[hybrid DFT (HSE06)] SrCdB2O5 (C2/c): ε_inf = 3.00, optical index n = 1.73, linear birefringence = 0.037, below-bandgap Fresnel reflectance = 0.072, optical polarizability = 10.2 Å³ per formula unit